Simulation summary

Calculations on CoPt2Zn (P4mm) with GGA-PBEsol yield a density of 15.90 g/cm³, a mean distance to the nearest neighbour of 2.575 Å, a lattice constant a of 2.725 Å, a lattice constant c of 7.237 Å and a mean distance from the Pt site to its 12 nearest neighbours of 2.719 Å.

Calculations on Pb3HgSSe3 (Cm) with HSE yield a density of 7.665 g/cm³, a mean distance to the nearest neighbour of 2.678 Å, a lattice constant a of 15.52 Å, a lattice constant b of 4.397 Å, a lattice constant c of 7.136 Å and a β of the conventional cell of 103.8 °.

With r²SCAN, we obtain for ruthenium dioxide (RuO2) (C2/m) a density of 6.634 g/cm³, a mean distance to the nearest neighbour of 1.936 Å, a lattice constant a of 13.93 Å, a lattice constant b of 3.093 Å, a lattice constant c of 4.648 Å and a β of the conventional cell of 93.77 °. Experimentally, RuO2 (P42/mnm) has a density of 7 g/cm³.

Calculations on WTi2Al3 (Amm2) with r²SCAN yield a density of 6.379 g/cm³, a mean distance to the nearest neighbour of 2.749 Å, a lattice constant a of 4.030 Å, a lattice constant b of 3.748 Å, a lattice constant c of 12.43 Å and a mean distance from the Al site to its first shell of neighbours of 2.800 Å.

With r²SCAN, we obtain for copper vanadium selenide (Cu3VSe4) (I-42m) a density of 5.570 g/cm³, a mean distance to the nearest neighbour of 2.351 Å, a lattice constant a of 5.526 Å, a lattice constant c of 10.88 Å and a mean distance from the Se site to its first shell of neighbours of 2.320 Å.

Calculations on Au4B (R-3m) with r²SCAN yield a density of 16.27 g/cm³, a mean distance to the nearest neighbour of 2.349 Å, a lattice constant a of 6.057 Å, a lattice constant c of 15.39 Å and a mean distance from the Au site to its first shell of neighbours of 2.693 Å.

Calculations on Ti3SeTe5 (P3m1) with rev-vdW-DF2 yield a density of 6.184 g/cm³, a mean distance to the nearest neighbour of 2.720 Å, a lattice constant a of 3.709 Å, a lattice constant c of 19.40 Å and a mean distance from the Ti site to its 6 nearest neighbours of 2.733 Å.

With GGA-PBEsol, we obtain for Pt9AuSn2 (P4/mmm) a density of 19.09 g/cm³, a mean distance to the nearest neighbour of 2.794 Å, a lattice constant a of 3.980 Å, a lattice constant c of 12.03 Å and a mean distance from the Pt site to its 12 nearest neighbours of 2.821 Å.

With r²SCAN, we obtain for V2CrRuN4 (P3m1) a density of 7.409 g/cm³, a mean distance to the nearest neighbour of 2.042 Å, a lattice constant a of 2.754 Å, a lattice constant c of 10.61 Å and a mean distance from the V site to its 6 nearest neighbours of 2.048 Å.

Calculations on yttrium monocarbide (YC) (F-43m) with r²SCAN yield a density of 4.141 g/cm³, a mean distance to the nearest neighbour of 2.360 Å, a lattice constant a of 5.450 Å and a shortest distance from Y to another atom of 2.360 Å.

With GGA-PBEsol, we obtain for Mn4Co8SnPb3 (Pm-3m) (-0.8% uniaxial strain along [001]) a density of 11.14 g/cm³, a mean distance to the nearest neighbour of 2.569 Å, a shortest distance from Co to its first shell of neighbours of 2.550 Å, a longest distance from Co to its first shell of neighbours of 3.043 Å and a mean transverse strain of 0.305 %.

With r²SCAN, we obtain for In2SiO5 (Pnma) a density of 5.221 g/cm³, a mean distance to the nearest neighbour of 1.789 Å, a lattice constant a of 8.475 Å, a lattice constant b of 6.499 Å, a lattice constant c of 7.801 Å and a mean distance from the In site to its first shell of neighbours of 2.159 Å.